PBEsol gives cubic Co₂CuSn [F4̄3m] (at p = 1.5 GPa) a lattice parameter a of 5.898 Å, a mass density of 9.716 g/cc, a ⟨dNN⟩ of 2.554 Å and a ⟨dNN⟩ (Co site, 8-fold coordination) of 2.554 Å.
optB88-vdW gives tetragonal NaLuO₂ [I4₁/amd] a calculated Eg of 3.98 eV.
PBEsol predicts that rhombohedral Sb [R-3m] (at 1.5 GPa) has a melting point of 745.2 K. Experiment gives Sb (grey, R-3m) at ambient pressure a melting point of 630.7 °C.
PBEsol predicts that monoclinic SrYbMg₄Sb₄ [P2/m] (remark: without LO-TO splitting) has a top zone-centre optical mode of 263 1/cm.